DFT results

[DFT (LDA)] YPdAl5 in P4/mmm, No. 123, neutral Pd-on-Al antisite (12-fold site), 28-atom cell, μ_i = μ_i(pure element) (remark: doubtful: it includes the strain energy of another functional's geometry): energy of formation = -1.32 eV
[SevenNet-0 (machine-learned potential)] PtSSe in P3m1, No. 156, neutral S-on-Se antisite (site 1 of 3), 36-atom cell, μ_i = μ_i(pure element) (remark: doubtful: it includes the strain energy of another functional's geometry): energy of formation = -0.04 eV
[AM05] BaPdP in P213, No. 198, neutral P vacancy, 24-atom cell, μ_i = μ_i(pure element) (remark: doubtful: it includes the strain energy of another functional's geometry): energy of formation = 2.93 eV
[r2SCAN+rVV10] LiBa5Nb4O15 in R-3m, No. 166, neutral Nb vacancy (6-fold site), 25-atom cell, μ_i = μ_i(pure element): energy of formation = 15.59 eV